{"formula": "AcOCl(001)/monoclinic Ga2O3(100) junction", "xc": "r2SCAN+rVV10 with HSE06 band edges", "VBM of AcOCl relative to Ga2O3 [eV]": -0.0129, "CBM of AcOCl relative to Ga2O3 [eV]": 1.51}
{"formula": "Rb2HgO2(110)/GaP(110) junction", "xc": "r2SCAN+rVV10 with HSE06 band edges", "VBM of Rb2HgO2 relative to GaP [eV]": -2.06, "CBM of Rb2HgO2 relative to GaP [eV]": -0.877}